Hf4 Pt3 S16 Sn1 (R-3m, No. 166) was studied in G0W0 with spin-orbit coupling, where its calculated energy band gap equals 2.0 eV.
Cs2 Ge1 O4 Sr1 (I-4, No. 82) was studied in r²SCAN, where its average volume per atom equals 22 Å3/atom.
When Ag3 Sn1 (Cu3Ti type (oP8), Pmmn) is measured, the resistivity is 12.5 μΩ cm. Within r²SCAN, Ag3 Sn1 (Pm-3m, No. 221) is found to have a bulk resistivity at room temperature of 8 micro-ohm cm.
Pd3Pt2GaI2 (I-4m2) was studied in r2SCAN, with independent particles, where its 193 nm k value of the film equals 1.42 and its index of refraction of the film at 193 nm equals 1.96.
sodium trisulfide (Cm, No. 8) was studied in DD-r2SCANH, where its bandgap difference (lowest direct − fundamental, DD-r2SCANH) equals 0.39 eV.
Within r²SCAN, thallium selenite (P-3m1, No. 164) is found to have an ε∞ (r2SCAN) of 4.50.
A (001)-oriented surface of CuAu-ordered copper gallium sulfide was studied in r²SCAN, where its ionization potential equals 4.8 eV.
Within r²SCAN, Fe1 Mn3 Rh6 (Cm, No. 8) is found to have a bulk modulus B0 of 190 GPa.
S4 Sn3 (Pm-3m, No. 221) was studied in r2SCAN+rVV10, where its E_f equals -0.3 eV per atom.
Within r²SCAN, Al4 Na1 O27 Re4 W3 (Pc, No. 7) is found to have a shear modulus G of 88 GPa and a Young's modulus of 218 GPa.
Within r2SCAN+U, of the electrons alone, at long wavelengths, ordered W0.5Mo0.5O3 (P-1, No. 2) is found to have a linear birefringence of 0.381 and a RI of 2.293.
Within r2SCAN+rVV10, CrB-type strontium monogermanide is found to have a spin polarization P of the electric current (P < 0 for minority spin) of 0.00 %, an rms electron velocity at the Fermi level of 5.20 10⁵ m/s, a lowest Drude plasma frequency in any crystal direction of 1.52 eV, a ρλ product of 41.1 10⁻¹⁶ Ω m², a resistivity × electron MFP, best axis of 25.7 10⁻¹⁶ Ω m² and a highest ρλ among the transport axes of 91.2 10⁻¹⁶ Ω m².